| Crystal | Symmetry | System | Theory | Remark | Result | experiment |
|---|---|---|---|---|---|---|
| orthorhombic RhNiAg4 | Pmmm, #47 | keeping the RhPdAg4 lattice | N12 | - | net magnetization 0.09 μB per atom | - |
| monoclinic ordered ZnSe0.75Te0.25 | Cm, #8 | - | DFT-HSE06 | - | calculated E_gap 1.92 eV | - |
| rhombohedral Au2SnSb | R-3m, #166 | +0.75% (11-20) biaxial strain | PET-OMat-S (machine-learned potential) | - | total energy per atom referenced to zero strain 0.515 meV per atom; mean biaxial stress (tension positive) 0.430 GPa | - |
| orthorhombic Ga3AlP2Sb2 | Cmm2, #35 | - | BLYP | - | heat of formation -0.34 eV/atom | - |
| InGa4P2As3 | R3m | at 3 GPa | DFT-HSE06 | - | calculated E_gap 1.66 eV | - |
| triclinic CrBr2Cl | P1, #1 | - | DFT-HSE06 | - | net magnetization 0.75 μB per atom | - |
| trigonal Cd5HgSe6 | P3m1, #156 | - | r²SCAN+D4 | doubtful: it includes the strain energy of another functional's geometry | heat of formation -0.65 eV/atom | - |
| orthorhombic ordered Cd0.5Mg0.5Te | Pmm2, #25 | - | DFT-r2SCAN | without LO-TO splitting | top zone-centre optical mode 280 cm⁻¹ | - |
| tetragonal CuIn2AsSe2 | I-4m2, #119 | +3% (001) biaxial strain | PBEsol+SOC | - | atomic volume 25.9 A^3/atom | - |
| tetragonal Ti3ZnCo2 | P4/mmm, #123 | - | BLYP | doubtful: it includes the strain energy of another functional's geometry | heat of formation -0.30 eV/atom | - |
| tetragonal InSn | P4/mmm, #123 | pressurized to 3 GPa | DFT-PBEsol | - | (V − V0)/V0 -5.133 % | - |
| orthorhombic W3Ti | Pmm2, #25 | keeping the W3Mo lattice | r²SCAN+rVV10+SOC | - | calculated E_gap 0.00 eV | - |
| trigonal SrAg2S2 | P-3m1, #164 | - | DFT (LDA) | - | directionally averaged hole effective mass (harmonic mean) 0.319 m_0; VRH shear modulus G 28.05 GPa; Young's modulus (Voigt–Reuss–Hill average) 74.57 GPa; stiffness matrix element C11 116.6 GPa; stiffness matrix element C12 54.44 GPa | - |
| cristobalite-like GeSe2 | I-42d, #122 | - | PET-MAD-S 1.6 (machine-learned potential) | - | atomic volume 28.1 A^3/atom | - |
| orthorhombic MnAlF5 | Immm, #71 | - | PBEsol+U+SOC | - | maximum atom-resolved spin moment 4.686 μB; largest single-atom μ_orb (magnitude) 0.000 μB | MnAlF5 (phase not stated): ordered moment 4.05 μB (for Mn, 1.2 K) |
| rhombohedral ordered AlP0.6As0.4 | R3m, #160 | +2.4% (0001) biaxial strain | DFT-PBEsol | - | total energy per atom referenced to zero strain 12.78 meV per atom; mean biaxial stress (tension positive) 3.908 GPa | - |
| Mg2SnSe4 | I-42m | - | MS-PBEl | - | directionally averaged hole effective mass (harmonic mean) 0.659 m_0 | - |
| monoclinic GaIn4AsN4 | Cm, #8 | - | r²SCAN+SOC | - | N(E) within ~0.4 eV of EF 0.074 states/eV per atom | - |
| tetragonal Y2RuZn2 | I4/mmm, #139 | - | DFT-r2SCAN | doubtful | N(E) within ~0.2 eV of EF 0.338 states/eV per atom | - |
| cubic TiV2Cu | F-43m, #216 | - | SevenNet-0 (machine-learned potential) | - | atomic volume 13.8 A^3/atom | - |
| trigonal Sn2SiS2Se4 | P3m1, #156 | - | r²SCAN+D3(BJ) | - | heat of formation -0.42 eV/atom | - |
| BaSrLa2Zn4Si4 | C2/m | - | r²SCAN+SOC | - | heat of formation -0.61 eV/atom | - |
| Sc3GaSe4Te2 | C2 | - | PET-OMAD-S (machine-learned potential) | - | Debye temperature from elastic wave velocities 230.2 K | - |
| orthorhombic Sr3SnO4 | Amm2, #38 | - | WC | - | calculated E_gap 1.87 eV | - |